Simulation summary

K2PuCl6 in C2/m, (001) surface, 12.0 Å film | PET-OMat-S (machine-learned potential) (remark: doubtful: the cells may differ in a second way, such as a distortion that only some of them made, so their differences needn't come from the stated change) | γ_surf 0.06 J m⁻²
AlRu₄Nb₃(110) surface in P4/mmm, No. 123, d_slab = 10.8 Å | HSE06 (remark: doubtful: it includes the strain energy of another functional's geometry) | γ_surf 2.31 J m⁻²
Mo₃Ta₂(0001) surface in R3̄m, No. 166, d_slab = 13.9 Å | EAM (force field) | γ_surf 2.68 J m⁻²
Pt₅Y₄Ca(101) surface in P4/mmm, No. 123, d_slab = 13.5 Å | r2SCAN | γ_surf 1.55 J m⁻²
Pd₈Cr(100) surface in I4/mmm, No. 139, d_slab = 8.2 Å | r2SCAN (remark: not the ground state) | γ_surf 1.85 J m⁻²
Zn₅Pd(101̄0) surface in P6̄2m, No. 189, d_slab = 16.3 Å | PET-OMAD-S (machine-learned potential) | γ_surf 1.19 J m⁻²
beta-BiFeO3 in Pnma, (100) surface, 11.1 Å film | MACE-MPA-0 (machine-learned potential) (remark: not the ground state) | γ_surf 0.66 J m⁻²
Pd4Ag in Immm, (001) surface, 13.8 Å film | EAM (force field) | γ_surf 1.90 J m⁻²
SnAu₃Mg₂Sr₃(110) surface in Amm2, No. 38, d_slab = 8.2 Å | PBEsol | γ_surf 0.84 J m⁻²
Co₅FeMn₆(001) surface in Immm, No. 71, d_slab = 11.9 Å | r2SCAN (remark: doubtful) | γ_surf 2.72 J m⁻²
PtAu2 in P-3m1, (11-20) surface, 7.1 Å film | r2SCAN | γ_surf 1.41 J m⁻²
NiPtW(110) surface in I4mm, No. 107, d_slab = 9.6 Å | vdW-DF-C09 (remark: doubtful: it includes the strain energy of another functional's geometry) | γ_surf 3.31 J m⁻²
Al₅Sc₄Mg(101) surface in P4/mmm, No. 123, d_slab = 9.3 Å | SOGGA (remark: doubtful: it includes the strain energy of another functional's geometry) | γ_surf 1.60 J m⁻²
TiCu2Al in Fm-3m, (110) surface, 6.3 Å film | EAM (force field) | γ_surf 1.38 J m⁻²
NbSiSb(100) surface in P4/nmm, No. 129, d_slab = 3.6 Å | r²SCAN+SOC | γ_surf 1.64 J m⁻²
Nb₅C₂(001) surface in C2/c, No. 15, d_slab = 13.6 Å | HSE06 (remark: doubtful: it includes the strain energy of another functional's geometry) | γ_surf 2.58 J m⁻²
CaSrBa₂(110) surface in P4mm, No. 99, d_slab = 10.1 Å | r²SCAN+D3(BJ)-ATM+SOC (remark: doubtful: it includes the strain energy of another functional's geometry) | γ_surf 0.41 J m⁻²
Zn₄TaZr₅(110) surface in P4/mmm, No. 123, d_slab = 9.4 Å | r²SCAN+D3(BJ) | γ_surf 2.14 J m⁻²
AuMoTi₂(110) surface in P4/mmm, No. 123, d_slab = 4.5 Å | MACE-MPA-0 (machine-learned potential) | γ_surf 1.75 J m⁻²
Cd₂STe(100) surface in Pmn2₁, No. 31, d_slab = 6.5 Å | PBEsol | γ_surf 0.33 J m⁻²
Al₅Co₄Ir(110) surface in P4/mmm, No. 123, d_slab = 4.1 Å | r2SCAN | γ_surf 2.50 J m⁻²
LuCuAs2 in P4/nmm, (100) surface, 5.7 Å film | vdW-DF (remark: doubtful: it includes the strain energy of another functional's geometry) | γ_surf 1.14 J m⁻²
AgPd₆Fe₂(100) surface in C2/m, No. 12, d_slab = 8.1 Å | HSE06 (remark: doubtful: it includes the strain energy of another functional's geometry) | γ_surf 1.54 J m⁻²
Ir₅MoV₄(110) surface in P4/mmm, No. 123, d_slab = 3.9 Å | HSE06 (remark: doubtful: it includes the strain energy of another functional's geometry) | γ_surf 3.13 J m⁻²
RbLiO in Pnma, (110) surface, 9.2 Å film | LDA (remark: doubtful: it includes the strain energy of another functional's geometry) | γ_surf 0.75 J m⁻²
Pt₈Co(110) surface in I4/mmm, No. 139, d_slab = 11.7 Å | EAM (force field) | γ_surf 2.28 J m⁻²
CuMgP(112̄0) surface in P6₃mc, No. 186, d_slab = 5.9 Å | vdW-DF2 (remark: doubtful: it includes the strain energy of another functional's geometry) | γ_surf 0.33 J m⁻²
Ir₂Ti(100) surface in Cmmm, No. 65, d_slab = 7.7 Å | PET-MAD-S 1.6 (machine-learned potential) | γ_surf 3.11 J m⁻²
YInSnBr6 in P312, (11-20) surface, 7.4 Å film | PBEsol | γ_surf 0.17 J m⁻²
GaFeHf₄(110) surface in P4/mcc, No. 124, d_slab = 9.0 Å | MACE-MPA-0 (machine-learned potential) | γ_surf 1.64 J m⁻²
PaO2 in Fm-3m, (110) surface, 3.8 Å film | HSE06 (remark: doubtful: it includes the strain energy of another functional's geometry) | γ_surf 1.08 J m⁻²
perovskite TiGdO₃(100) surface, d_slab = 8.4 Å | PBEsol (remark: doubtful) | γ_surf 1.32 J m⁻²